Simulation summary

K$_{2}$Na$_{2}$ZnSb$_{2}$ (R$\bar{3}$m, #166), element: Zn
functional: r2SCAN+rVV10
Zn EFG V$_{zz}$: -14.41 10²¹ V/m²
EFG asymmetry parameter η at Zn: 0.00
C$_{Q}$(⁶⁷Zn): 42.51 MHz
highest ⁶⁷Zn NQR frequency: 12.75 MHz